{"formula": "bare Al(111) surface", "case": "ordered monolayer of the amine C10H6F17N (R-NH2 → RNH2*, R = 1H,1H,2H,2H-perfluorodecyl), surface density 3.63 molecules per nm², 1 in each cell", "xc": "BEEF-vdW on rev-vdW-DF2 geometries", "remark": "not checked against measurements", "work function of the bare surface [eV]": 4.28}
{"formula": "bare Cu(100)", "case": "ordered monolayer of the thiol C7H8S (R-SH → RS* + ½ H2, R = benzyl), 5.26 molecules per nm², 2 per cell", "xc": "optB88-vdW on rev-vdW-DF2 geometries", "remark": "not checked against measurements; noisy by about 0.05 eV", "work function of the bare surface [eV]": 4.83}